Calculated properties

When an O atom (bonded to 2 Ga and 2 Zn at 1.87 to 2.06 Å) in InGaZnO$_{4}$ with an amorphous structure (defect-free, quenched sample 8) is calculated with r2SCAN with semicore states (remark: such values missed their lab check; a learned potential made the glass; the sign means little, as η is near 1), the ¹⁷O QCC (C_Q) is -2.61 MHz.
We ran PBEsol on HSE06 geometries on the B-vacancy pair (B$_\text{Si}$–Vac$_\text{O}$) in low quartz (SiO$_{2}$) (charge 0, spin 1/2, about C1 symmetry) and found that its integrated spin density summed over all B sites is 0.02 electrons, its integrated spin density summed over all O sites is 0.28 electrons and its integrated spin density summed over all Si sites is 0.70 electrons.